revPBE run on rock-salt KI finished: TO phonon at Γ = 72.4 cm⁻¹; vs expt.: zone-centre TO phonon 101 cm⁻¹ (cubic)
revPBE run on HgCl (space group I4/mmm, no. 139) (remark: it relaxed far from the starting structure; the highest polar mode's) finished: TO phonon at Γ = 269 cm⁻¹
BLYP run on NaI (space group Fm-3m, no. 225) finished: TO phonon at Γ = 82.4 cm⁻¹; vs expt.: zone-centre TO phonon 117 cm⁻¹ (infrared reflectivity oscillator fit)
r2SCAN+rVV10 run on Ba3V2O8 (space group R-3m, no. 166) (remark: the highest polar mode's) finished: TO phonon at Γ = 875 cm⁻¹
DFT (r2SCAN) run on orthorhombic K3SbS4 (remark: the highest polar mode's) finished: TO phonon at Γ = 374 cm⁻¹
B3LYP run on Cs2SO4 (space group Pnma, no. 62) (remark: the highest polar mode's) finished: TO phonon at Γ = 1116 cm⁻¹
RPBE run on 3C-GaP finished: TO phonon at Γ = 336 cm⁻¹; vs expt.: zone-centre TO phonon 367 cm⁻¹ (zincblende, Raman)
PBE0 run on rock-salt NaBr finished: TO phonon at Γ = 128 cm⁻¹; vs expt.: zone-centre TO phonon 133 cm⁻¹ (300 K, absorption spectra)
B3LYP run on cubic BaZrO3 (remark: the highest polar mode's) finished: TO phonon at Γ = 480 cm⁻¹
MS2 run on rock-salt AgBr (space group Fm-3m) finished: TO phonon at Γ = 81.0 cm⁻¹; vs expt.: zone-centre TO phonon 79.63 cm⁻¹
HSE06+D3 run on cubic double perovskite Ba2MgWO6 (remark: the highest polar mode's) finished: TO phonon at Γ = 619 cm⁻¹
r2SCANh run on YAG (Y3Al5O12) (remark: the highest polar mode's) finished: TO phonon at Γ = 799 cm⁻¹
PBE0 run on CdO (space group Fm-3m, no. 225) finished: TO phonon at Γ = 250 cm⁻¹; vs expt.: zone-centre TO phonon 32.5 meV
PBE+U run on beta-K2CrO4 (remark: the highest polar mode's) finished: TO phonon at Γ = 930 cm⁻¹
DFT (PBE) run on Li2GeO3 (space group Cmc21, no. 36) (remark: the highest polar mode's) finished: TO phonon at Γ = 765 cm⁻¹
B3LYP run on rutile ZnF2 (space group P42/mnm, no. 136) (remark: the highest polar mode's) finished: TO phonon at Γ = 357 cm⁻¹
DFT (PBE) run on monoclinic GaTe (space group C2/m) (remark: the highest polar mode's) finished: TO phonon at Γ = 260 cm⁻¹
r2SCANh run on delafossite LaCuO2 (remark: the highest polar mode's) finished: TO phonon at Γ = 621 cm⁻¹
r2SCAN0 run on ferroelectric SrBi2Nb2O9 (remark: the highest polar mode's) finished: TO phonon at Γ = 929 cm⁻¹
r2SCAN0 run on Cs2HfF6 (space group P-3m1, no. 164) (remark: the highest polar mode's) finished: TO phonon at Γ = 481 cm⁻¹
vdW-DF3-opt2 run on rock-salt CoO (space group Fm-3m) (remark: the mean of the levels into which its lower symmetry splits it) finished: TO phonon at Γ = 362 cm⁻¹; vs expt.: zone-centre TO phonon 349 cm⁻¹ (infrared)
rVV10 run on diamond-cubic Ge finished: TO phonon at Γ = 262 cm⁻¹, LO phonon at Γ = 262 cm⁻¹; vs expt.: zone-centre TO phonon 303 cm⁻¹ (diamond), zone-centre LO phonon 301 cm⁻¹ (diamond, 298 K)
optB88-vdW run on zinc-blende AlAs (space group F-43m, no. 216) finished: TO phonon at Γ = 348 cm⁻¹; vs expt.: zone-centre TO phonon 361 cm⁻¹
r2SCAN+D4 run on tetragonal BiOBr (space group P4/nmm) (remark: the highest polar mode's) finished: TO phonon at Γ = 474 cm⁻¹
HSE06+D3 run on sphalerite ZnSe finished: TO phonon at Γ = 218 cm⁻¹; vs expt.: zone-centre TO phonon 209 cm⁻¹ (zincblende, bulk sample)
r2SCANh run on InSb-I finished: TO phonon at Γ = 178 cm⁻¹; vs expt.: zone-centre TO phonon 22 meV
revPBE run on NaCl-type LiH finished: TO phonon at Γ = 554 cm⁻¹; vs expt.: zone-centre TO phonon 583.97 cm⁻¹
r2SCAN+rVV10 run on wulfenite (PbMoO4) (space group I41/a) (remark: the highest polar mode's) finished: TO phonon at Γ = 767 cm⁻¹
PBE0 run on BiTeI (space group P3m1, no. 156) (remark: the highest polar mode's) finished: TO phonon at Γ = 154 cm⁻¹
rVV10 run on rock-salt PbTe (space group Fm-3m, no. 225) finished: TO phonon at Γ = 30.6 cm⁻¹; vs expt.: zone-centre TO phonon 32 cm⁻¹
r2SCAN0 run on parascandolaite (KMgF3) (remark: the highest polar mode's) finished: TO phonon at Γ = 484 cm⁻¹
r2SCAN+rVV10 run on manganosite (MnO) finished: TO phonon at Γ = 245 cm⁻¹; vs expt.: zone-centre TO phonon 262 cm⁻¹ (main resonance of two-oscillator fit, IR reflectivity oscillator fit)